r2SCAN+rVV10 gives trigonal Au6 Cs3 S5 Tl1 (space group P31m) a bulk modulus of 16 GPa.
r2SCAN predicts that monoclinic Ga2 Sr3 Zn4 (space group C2/m) has a bulk modulus of 43 GPa.
r2SCAN predicts that monoclinic As1 S2 Si1 Y4 (space group P2/m) has a bulk modulus of 82 GPa.
r2SCAN predicts that rhombohedral La4 N3 S1 (space group R-3m) has a bulk modulus of 113 GPa.
r2SCAN predicts that La2Ir2Ge (space group C2/c) has a bulk modulus of 109 GPa.
r2SCAN predicts that monoclinic Au3 In2 Pd2 (space group C2/m) has a bulk modulus of 134 GPa.
r2SCAN gives triclinic Ag2 Nb4 O19 Se4 (space group P-1) a bulk modulus of 64 GPa.
r2SCAN+U gives BaMnP2O7 (space group P-1) a bulk modulus of 60 GPa.
r2SCAN gives orthorhombic Ba2 N8 Si5 (space group Pmn2_1) a bulk modulus of 174 GPa.
r2SCAN+rVV10 predicts that rhombohedral N2 O2 Pt1 (space group R-3m) has a bulk modulus of 47 GPa.
r2SCAN predicts that Cu2Ti5S10 (space group P-1) has a bulk modulus of 73 GPa.
r2SCAN gives Nb2B3 (space group Cmcm) a bulk modulus of 288 GPa.